DFT results

1. wurtzite GaN [P63mc], complex formed by a substitutional Mn impurity at the Ga site and a substitutional Cd impurity at the Ga site, charge +1, spin 1, about Cs symmetry, nucleus: Ga with 4 N at 1.92 to 2.01 Å, 3.22 Å from the atom with the most spin, mean of 2 alike: DD-PBE0 on HSE06 geometries (remark: the isotropic part lacks core polarization) A_iso(⁶⁹Ga) 25.3 MHz, anisotropic part (A∥ − a_iso)/2 of the ⁶⁹Ga hyperfine interaction 2.19 MHz